## K2TaNbO6 (space group #123), neutral Nb-on-Ta antisite (NbTa), 40-atom supercell, elemental reference states
GGA-PBEsol results
defect formation energy: 0.61 eV

## WMo2Si6 (space group #21), neutral vacant Mo site (VMo), 36-atom supercell, elemental reference states
GGA-PBEsol results
defect formation energy: 3.08 eV

## δ-hafnium(III) nitride, neutral N self-interstitial (N_i), 32-atom simulation cell, Hf-rich chemical potentials
GGA-PBE results
remark: doubtful: it includes the strain energy of another functional's geometry
defect formation energy: 6.88 eV

## HfMoN2 (space group #187), (11-20) surface plane, 5.9 Å thick layer
GGA-PBEsol results
D(E) averaged from about 0.2 eV below to about 0.2 eV above EF: 0.647 states/eV per atom

## Sb2SeTe2 (space group #160), sheet, 2-layer-thick film
PET-OMat-S+D3(BJ) (machine-learned potential) results
cleaving energy: 0.42 J/m^2

## TiTaSi4 (space group C2/m), (100) surface, 6.8 Å film
GGA-PBEsol results
electron work function: 4.42 eV

## tantalum(III) nitride (space group #194), O replacing N (ON), site fraction 1/18
GGA-PBEsol results
D(E) averaged from about 0.4 eV below to about 0.4 eV above EF: 0.118 states/eV per atom

## InBP2 (space group R3m), (11-20) surface, 7.2 Å film
DFT-LDA results
E_vac − E_CBM: 4.70 eV